First-principles data

Formula	System	Functional	Hf-Cl distance (bond that the reaction breaks) [Å]	Hf-Cl Mayer bond order (bond that the reaction breaks)	H-O distance (bond that the reaction breaks) [Å]	H-O Mayer bond order (bond that the reaction breaks)	Hf-O distance (bond that the reaction forms) [Å]	Hf-O Mayer bond order (bond that the reaction forms)
gas-phase adduct of HfCl4 with CH3CH2OH preceding protonolysis to Hf(CH3CH2O)Cl3 and HCl	singlet spin state	ωB97X-D3(BJ)	2.37	1.00	0.97	0.94	2.28	0.34